| Compound | Case | Method | Remark | Transition level above the valence band top at a hydrostatic volume change of -1.5% (+1/0) [eV] | Transition level above the valence band top at a hydrostatic volume change of +1.5% (+1/0) [eV] | Transition level above the valence band top at -2% biaxial strain in the (001) plane (+1/0) [eV] | Transition level above the valence band top at +2% biaxial strain in the (001) plane (+1/0) [eV] | Transition level above the valence band top at -1% strain under uniaxial stress along [100] in the most favourable orientation (+1/0) [eV] | Transition level above the valence band top at +1% strain under uniaxial stress along [100] in the most favourable orientation (+1/0) [eV] |
|---|---|---|---|---|---|---|---|---|---|
| 4H-carborundum | defect pair of Ti substituting for Si and P substituting for Si, lowest-energy structure taken separately for each charge | HSE06 | not checked against measurements | 2.486 | 2.398 | 2.489 | 2.225 | 2.390 | 2.367 |